Computed values

Q: What does transition-state theory on RPBE with PBEsol's prefactor give for a single C adatom on Pd(111) (remark: the same calculation in r2SCAN+rVV10 missed its lab check on barriers; the program warned about an electronic state; the slab's magnetism may be an artefact)?
A: The rate per path of hopping in the easiest direction (25 °C) is 1100 s⁻¹, the rate per path of hopping in the easiest direction (100 °C) is 120000 s⁻¹, the rate per path of hopping in the easiest direction (250 °C) is 2.4e+07 s⁻¹ and the rate per path of hopping in the easiest direction (400 °C) is 4.6e+08 s⁻¹.

Task: estimate the HSE06 (partly with r2SCAN force constants) + T-matrix and Boltzmann transport result for As on Ga's site in beta-Ga2O3 (C2/m) (octahedral Ga site, neutral, 1e20 defects/cm³) (remark: the same calculation in r2SCAN missed its lab check; the longest shear waves are probably too slow).
Answer: mean phonon-defect scattering rate (1 THz) 0.13 ns⁻¹

Task: estimate the rev-vdW-DF2 result for the reaction Al(CH3CH(CH2)CH3)2* + Co(tmeda)Cl2* → Al(CH3CH(CH2)CH3)2Cl* + Co(tmeda)Cl* on Al/Co-terminated CoAl(110) (tmeda: tetramethylethylenediamine) (remark: this method missed its lab check; close to its periodic image, so may depend on the cell's size; no saddle, as the path falls straight to the products; the top lies below the separated reactants or products).
Answer: energy of the proposed path's top above the separately adsorbed reactants -0.48 eV

Q: What does HISS give for a Si dangling bond (backed by two Si and one O) with added F near the interface of HfO2/SiO2 on Si(001) (0.6 Å into the silicon from its upper (001) interface with SiO2 (interface 1)) (remark: one site in one model; shallow levels aren't counted; a lower structure may be missing)?
A: The stable charge across the gap of Si is 0.00 e.

Q: What does rev-vdW-DF2 on r2SCAN+rVV10 geometries give for one CO molecule in organosilicate glass (SiCOH) with two methyl groups to three Si (modelled as Si27C18O45H54) (remark: not checked against measurements; the glass is a bond-switching model; in some cells a lower path may be missing, or the top is approximate, as no saddle converged, or one of the path's saddles is unconfirmed, so the barrier may be too low)?
A: The barrier to permeation (highest point of the easiest path through the glass, relative to the free gas, median over 5 cells) is 0.24 eV and the barrier to diffusion (highest point of the easiest path through the glass, relative to the lowest site, median over 5 cells) is 0.46 eV.

Task: estimate the RPBE on r2SCAN geometries result for W_Zr in ZrN (No. 225) (Δμi ≤ 0 and vacancy E_f ≥ 0 as the only bounds on the rich limits, no limits from other compounds) (remark: not checked against measurements).
Answer: solution energy (Zr-rich, W from bulk W) 3.31 eV and solution energy (N-rich, W from bulk W) 1.34 eV

Task: estimate the r2SCAN result for Pt_Si in α-quartz SiO2 (No. 154) (M_tot = 1 μ_B at q = -1, M_tot = 0 μ_B at q = -2, metastable state at q = -2) (remark: such values missed their lab check).
Answer: relaxation energy (charge -1, from the geometry of charge -2) 1.00 eV, Huang Rhys factor (charge -1, from the geometry of charge -2) 28, effective phonon energy (charge -1, along the -1/-2 configuration coordinate) 26 meV, relaxation energy (charge -2, from the geometry of charge -1) 1.08 eV, Huang Rhys factor (charge -2, from the geometry of charge -1) 30 and effective phonon energy (charge -2, along the -1/-2 configuration coordinate) 28 meV

Q: What does CCSD(T)//ωB97X-D3(BJ) give for the gas-phase ion-pair formation e⁻ + MoO2MeCl → MoO2Me⁺ + Cl⁻ + e⁻ (remark: not checked against measurements; some of this molecule's thresholds have a large triples correction)?
A: The thermochemical threshold energy at 0 K is 9.49 eV.

Q: What does ωB97M-V//ωB97X-D3(BJ) give for gaseous FeOCl (name: chlorooxoiron) (remark: a ground state's spin is unsure)?
A: The ground-state spin multiplicity is 6.

Q: What does r2SCAN-D4//ωB97X-D3(BJ) give for gas-phase YBr2 fragmenting into YBr and atomic bromine (remark: not checked against measurements)?
A: The bond dissociation energy at 0 K is 4.79 eV.

Task: estimate the RPBE on rescaled rev-vdW-DF2 geometries result for substitutional O at a site 3.0 Å below the Ru(10-10) surface (O moves off-site on relaxation) (remark: the same calculation in rev-vdW-DF2 missed its lab check on pure metals).
Answer: substitution energy (O taken from gaseous H2O minus H2, Ru returned to solid Ru) 3.98 eV and segregation energy (from the like site 4.6 Å deep, negative if this site is favored) -0.02 eV

Task: estimate the PBE0-D3(BJ)/SMD//B3LYP-D4 with no outer waters result for the aqueous conversion of [CrF2(OH)2(H2O)2]⁻ (octahedral, quartet) to [CrF2(OH)2(H2O)]⁻ (square pyramidal, quartet) (reaction balanced with liquid water) (remark: not checked against measurements).
Answer: standard Gibbs energy change at 25 °C 21.8 kJ/mol

Task: estimate the ωB97M-V//PBE0-D3(BJ) result for the gas-phase reaction CoCp(CO)2 + H2 → CoH(CO)2 + CpH (remark: not checked against measurements; unsure, as CCSD(T) disagrees; a ground state's spin is unsure).
Answer: reaction enthalpy at 298 K 197.9 kJ/mol, Gibbs energy of reaction at 298 K and 1 bar 171 kJ/mol, Gibbs energy of reaction at 500 K and 1 bar 152 kJ/mol and Gibbs energy of reaction at 700 K and 1 bar 134 kJ/mol

Task: estimate the r2SCAN+rVV10//rev-vdW-DF2 result for Mo3Si(110)-Si surface carrying an atomic F adlayer (in-plane cell area 1.35 nm²) (remark: not checked against measurements; the surface itself rearranges; may be far too high, as forms that rebuild the surface were set aside).
Answer: mean formation energy per adsorbate (17.7 per nm², against F2(g)) -3.84 eV and mean formation energy per adsorbate (19.2 per nm², against F2(g)) -3.76 eV

Q: What does HISS give for a-InGaZnO (In:Ga:Zn = 4:2:3) with one O atom replaced by Cl (first shell of the O site before the defect is introduced: Zn at 2.08 Å, In at 2.11, 2.18 and 2.21 Å) (remark: a learned potential made the glass; not checked against measurements; one site in one model)?
A: The transition level below conduction band (+1/-1) is -0.63 eV.

Task: estimate the rev-vdW-DF2//r2SCAN+rVV10 result for the reaction P (second layer) + Si (top layer) → P (top layer) + Si (second layer) (direct exchange between the top two layers; the two bonded atoms swap places directly, with no adatom or vacancy to help) on clean strained-Si (001) surface (2×1, −1.5% in-plane strain) (A = 2.29 nm² per surface cell) (remark: not checked against measurements; a higher saddle may lie on the way; its electronic state is in doubt).
Answer: activation barrier 1.22 eV, reverse barrier 1.79 eV and overall barrier (largest rise from any state to a later one) 1.24 eV